Computed values

We ran r²SCAN on an O atom (bonded to 1 Ga and 2 Zn; to 1 Ga and 3 Zn without the defect; 2.68 Å from the defect) at an O vacancy (charge +2; the missing O was bonded to 1 Ga and 2 Zn; nearest metals Zn at 2.6 Å, Zn at 2.8 Å, Zn at 2.9 Å, Ga at 2.9 Å and Ga at 3.5 Å) in amorphous InGaZnO4 (remark: such values missed their lab check; a learned potential made the glass) and found that its quadrupole coupling C_Q of ¹⁷O is 4.60 MHz and its field-gradient asymmetry η is 0.35.
We ran HSE06 on r2SCAN geometries on an O atom (bonded to 4 In; 3.00 Å from the defect) at an O vacancy holding one H (charge +1; as H on metal; the missing O was bonded to 3 In; nearest metals In at 1.9 Å, In at 2.2 Å, In at 2.8 Å, In at 3.3 Å and In at 3.6 Å) in amorphous InGaZnO_x (In/Ga/Zn molar ratio 10/1/1) (remark: such values missed their lab check; a learned potential made the glass) and found that its quadrupole coupling C_Q of ¹⁷O is 2.00 MHz.